Crystal, Symmetry, Functional, Result
Rh8Pd, I4/mmm, r2SCAN, unscreened Drude plasma energy 7.22 eV; lowest bare plasma energy over all polarisations 7.14 eV; lowest plasmon energy 8.90 eV; −ε′/ε″ (633 nm) 1.3; solar absorptance of an opaque sample 16 %; VLT (10 nm film) 11 %
Al4Cu3GaSr2, #115, r2SCAN, unscreened Drude plasma energy 5.11 eV; lowest bare plasma energy over all polarisations 3.67 eV; lowest plasmon energy 12.81 eV; −ε′/ε″ (633 nm) 0.33; solar absorptance of an opaque sample 33 %; VLT (10 nm film) 28 %
Ba2BiO6Zn, #225, r2SCAN, unscreened Drude plasma energy 2.35 eV; lowest plasmon energy 1.64 eV; width of the transparency window above the plasmon 0.00 eV; solar absorptance of an opaque sample 74 %; VLT (10 nm film) 84 %; average imaginary part of the interband relative permittivity (800–2500 nm) 4.7
BaMg2Sn4, Immm, r2SCAN, unscreened Drude plasma energy 3.79 eV; lowest bare plasma energy over all polarisations 3.03 eV; lowest plasmon energy 11.77 eV; solar absorptance of an opaque sample 48 %; VLT (10 nm film) 16 %; hyperbolic window width 0.01 eV
Pd4SnY, #55, r2SCAN, unscreened Drude plasma energy 4.12 eV; lowest bare plasma energy over all polarisations 3.34 eV; lowest plasmon energy 10.68 eV; −ε′/ε″ (633 nm) 0.34; solar absorptance of an opaque sample 38 %; VLT (10 nm film) 32 %
Cd3Sn3Th2, #47, r2SCAN, unscreened Drude plasma energy 5.01 eV; lowest bare plasma energy over all polarisations 4.79 eV; lowest plasmon energy 12.99 eV; −ε′/ε″ (633 nm) 0.54; solar absorptance of an opaque sample 31 %; VLT (10 nm film) 26 %
PdRuTi2, #123, r2SCAN, unscreened Drude plasma energy 5.19 eV; lowest bare plasma energy over all polarisations 5.12 eV; lowest plasmon energy 10.94 eV; solar absorptance of an opaque sample 44 %; VLT (10 nm film) 21 %; hyperbolic window width 0.00 eV
Pt2SrZn2Zr, #164, r2SCAN, unscreened Drude plasma energy 4.58 eV; lowest bare plasma energy over all polarisations 2.43 eV; lowest plasmon energy 12.28 eV; −ε′/ε″ (633 nm) 0.06; solar absorptance of an opaque sample 38 %; VLT (10 nm film) 34 %